{"compound": "CsRbHg₂", "space_group": "No. 2", "method": "HSE", "calculated energy gap [eV]": 0.0}
{"compound": "Sc2Pt2Ga3Al", "space_group": "Cm", "system": "(010) surface, 4.2 Å film", "method": "r²SCAN+SOC", "D(E) averaged from about 0.2 eV below to about 0.2 eV above EF [states/eV per atom]": 0.675}
{"compound": "Cs₂MoOBr₅(100) slab", "space_group": "No. 107", "system": "d_slab = 11.2 Å", "method": "DFT-LDA", "remark": "doubtful: it includes the strain energy of another functional's geometry", "surface formation energy [J m⁻²]": 0.1}
{"compound": "Ir", "system": "(0001) film, about 13 Å thick, with Ru for the outermost Ir", "method": "r²SCAN", "calculated energy gap [eV]": 0.0}
{"compound": "NbMoSi", "space_group": "P-62m", "system": "(10-10) surface, 6.0 Å film", "method": "r²SCAN", "E_vac − EF [eV]": 4.4}
{"compound": "Sr2Ag3ZnAl4", "space_group": "P-4m2", "system": "Pb substituting for Al (site 1 of 3), 12.5% Pb", "method": "HSE", "D(E) averaged from about 0.4 eV below to about 0.4 eV above EF [states/eV per atom]": 0.394}
{"compound": "Ta2Ti3C5", "space_group": "Immm", "method": "GGA-PBEsol", "remark": "without LO-TO splitting", "highest phonon wavenumber at q = 0 (without LO–TO splitting) [cm^-1]": 686}
{"compound": "HfNbAg₂Ge₄", "space_group": "No. 74", "method": "PET-OMat-S (machine-learned potential)", "polycrystalline shear wave velocity [km/s]": 2.211, "θD from elastic constants [K]": 283.1}